[PBEsol+DMFT] MoRuIrO₆ (space group P3m1), biaxial ε_∥ = -2.4%, (0001) plane: max. long-lived d moment (PM state) = 1.783 μ_B, largest instantaneous d-shell moment m_inst = 2.144 μ_B
[PBEsol+DMFT] MnPdSeS₃ (space group Cm), with the lattice vectors of MnNiSeS₃: max. long-lived d moment (PM state) = 3.051 μ_B, largest instantaneous d-shell moment m_inst = 3.317 μ_B